DFT results

According to HSE, an O vacancy with added 2 F near the interface of SiO2 on Si(001) (model 3) (depth in Si = 0.3 Å, relative to interface 1) (remark: one site in one model; includes a wider rearrangement of the stack; not checked against measurements) has a total energy gain from adding 2 free F atoms, charge state 0 throughout of 9.51 eV, a binding energy of 2 F atoms with respect to free atoms, positive for bound, Fermi level at the Si valence-band edge of 9.51 eV, an energy to remove 2 F atoms to the free-atom limit, Fermi level at the Si midgap of 9.51 eV and an energy released on binding 2 free F atoms, EF = E_CBM of Si of 9.51 eV.
According to HSE, a V_O–2F complex near the a-Al2O3/β-Ga2O3(-201) interface (0.7 Å deep in a-Al2O3, measured from interface 2) (remark: one site in one model; a lower structure may be missing; includes a wider rearrangement of the stack; not checked against measurements) has a binding energy (positive if bound) relative to 2 free F atoms (Fermi level at the VBM of β-Ga2O3) of 4.50 eV and a binding energy (positive if bound) relative to 2 free F atoms (Fermi level at mid-gap of β-Ga2O3) of 7.71 eV.
According to r²SCAN, an interfacial As-vacancy–2F complex at the Al2O3/GaAs(001) interface with Ga termination (depth 1.7 Å in GaAs from interface 1, upper cation-terminated GaAs(001)/Al2O3 interface) (remark: one site in one model; includes a wider rearrangement of the stack; not checked against measurements) has a total energy gain from adding 2 free F atoms, charge state -1 throughout of 10.23 eV.
According to r2SCAN+rVV10, a V_O–2F complex near the a-Al2O3/monolayer MoS2 interface (1.5 Å deep in a-Al2O3, measured from interface 1) (remark: one site in one model; not checked against measurements) has a total energy gain from adding 2 free F atoms, charge state 0 throughout of 12.91 eV.